α-Al2O3 in R-3c, F on O's site next to Hf on Al's site, in its lowest form at each charge by HSE (remark: the supercell may bias an open shell's anisotropy; not checked against measurements) -> hydrostatic strain-induced shift in formation energy for charge state q = -1 at ΔV/V = -1.5%, with E_F at the valence band maximum 366 meV, hydrostatic strain-induced shift in formation energy for charge state q = -1 at ΔV/V = +1.5%, with E_F at the valence band maximum -365 meV, strain-induced shift in formation energy under -2% in-plane biaxial strain on (001), q = -1, E_F = E_VBM 788 meV, strain-induced shift in formation energy under +2% in-plane biaxial strain on (001), q = -1, E_F = E_VBM -1097 meV, ΔE_form (-1% strain, uniaxial stress ∥ [100], q = -1, E_F at VBM, most stable orientation) 78 meV, ΔE_form (+1% strain, uniaxial stress ∥ [100], q = -1, E_F at VBM, most stable orientation) -219 meV